compound & case & functional & remark & result \\
\hline
polar orthorhombic ZrO$_2$ (space group Pca2_1) with 3.12% of the cations replaced by Nb and 1.56% of the anions replaced by N & stress-free, one quasi-random Zr31NbO63N cell, uniform polarization reversal with oxygen crossing the cation planes, through Pbcm & PBEsol & not checked against measurements & ferroelectric switching energy barrier 131.9 meV per formula unit; reaction energy of polarization switching, E$_{final}$ − E$_{initial}$, without dopant rearrangement 3.9 meV per formula unit; P$_{sp}$ (half the switching charge along c) 66.0 μC/cm² \\
La-doped polar orthorhombic Hf$_{0.5}$Zr$_{0.5}$O$_2$ (Pca2₁) with La on 6.25% of cation sites and charge-compensating vacancies on 1.56% of O sites & (001) film at 0% biaxial strain, one quasi-random Hf15Zr15La2O63 cell, uniform polarization reversal through the tetragonal structure & r2SCAN+rVV10 & not checked against measurements; the tetragonal structure is distorted & ferroelectric switching energy barrier 56.8 meV per formula unit; reaction energy of polarization switching, E$_{final}$ − E$_{initial}$, without dopant rearrangement 42.7 meV per formula unit; P$_{sp}$ (half the switching charge along c) 46.7 μC/cm² \\
polar orthorhombic (space group No. 29) Hf$_{0.5}$Zr$_{0.5}$O$_2$ co-substituted with Gd (6.25% of cation sites) and Sc (6.25% of cation sites) plus compensating O-site vacancies (3.12% of O sites) & stress-free, one quasi-random Hf14Zr14Gd2Sc2O62 cell, uniform polarization reversal with oxygen crossing the cation planes, through Pbcm & r²SCAN & not checked against measurements; the polar phase is strongly distorted & ferroelectric switching energy barrier 164.3 meV per formula unit; reaction energy of polarization switching, E$_{final}$ − E$_{initial}$, without dopant rearrangement 32.7 meV per formula unit; P$_{sp}$ (half the switching charge along c) 73.1 μC/cm² \\
w-Al$_{0.67}$Sc$_{0.33}$N:Gd with Gd at 16.7% of cation sites & stress-free, one quasi-random Al24Sc16Gd8N48 cell, uniform polarization reversal through the layered hexagonal structure & LDA & not checked against measurements & ferroelectric switching energy barrier 75.7 meV per formula unit; reaction energy of polarization switching, E$_{final}$ − E$_{initial}$, without dopant rearrangement 0.2 meV per formula unit \\
wurtzite AlN with Lu on 8.33% of the cation sites & (0001) film at -1% biaxial strain, one quasi-random Al44Lu4N48 cell, lowest unconstrained path found for polarization reversal in 48 formula units & LDA & not checked against measurements & ferroelectric switching energy barrier 83.6 meV per formula unit \\
Ga-doped polar orthorhombic Hf$_{0.5}$Zr$_{0.5}$O$_2$ (Pca2₁) with Ga on 6.25% of cation sites and charge-compensating vacancies on 1.56% of O sites & (111) film at 0% biaxial strain, one quasi-random Hf15Zr15Ga2O63 cell, uniform polarization reversal with the polar and spacer layers swapping roles & r2SCAN+rVV10 & not checked against measurements & ferroelectric switching energy barrier 43.3 meV per formula unit; reaction energy of polarization switching, E$_{final}$ − E$_{initial}$, without dopant rearrangement 21.3 meV per formula unit; P$_{sp}$ (half the switching charge along c) 44.9 μC/cm²; out-of-plane component of the spontaneous polarization (P$_s$) 26.2 μC/cm² \\
(Mg, Hf)-codoped w-AlN with Mg on 25% and Hf on 25% of cation sites & stress-free, one quasi-random Al24Mg12Hf12N48 cell, uniform polarization reversal through the layered hexagonal structure & HSE06 on r2SCAN+rVV10 geometries & not checked against measurements & ferroelectric switching energy barrier 38.0 meV per formula unit \\
polar Pca2₁ phase of Hf$_{0.5}$Zr$_{0.5}$O$_2$ with 6.25 cat.% Ca and 12.5 cat.% Nb & stress-free, one quasi-random Hf13Zr13Nb4Ca2O64 cell, lowest unconstrained path found for polarization reversal in 32 formula units & r²SCAN & not checked against measurements & ferroelectric switching energy barrier 33.0 meV per formula unit \\